Computed values

## zinc blende GaN co-doped with 16.7% Be and 16.7% Hf on the cation sites, stress-free, Ga32Be8Hf8N48 SQS supercell, one configuration
HSE06 on r²SCAN+rVV10 geometries results
remark: this method missed its lab check
calculated band gap (counting any defect levels): 3.48 eV

## polar orthorhombic (Pca21) HfO2 with Y on 6.25% of the cation sites and H on 3.12% of the anion sites, stress-free, Hf30Y2O62H2 SQS supercell, one configuration
HSE06 on r²SCAN+rVV10 geometries results
remark: not checked against measurements
calculated band gap (counting any defect levels): 5.96 eV

## zinc blende ZnO co-doped with 4.17% Li and 4.17% Sc on the cation sites, stress-free, Zn44Li2Sc2O48 SQS supercell, one configuration
HSE06 on r²SCAN+rVV10 geometries results
remark: this method missed its lab check
calculated band gap (counting any defect levels): 2.44 eV

## two-layer MgI2 with antiparallel alignment and atomic planes ordered AbC AcB from bottom to top, stacking listed bottom to top, anions in uppercase
HSE06 on r²SCAN+rVV10 geometries results
remark: not checked against measurements
calculated band gap: 4.49 eV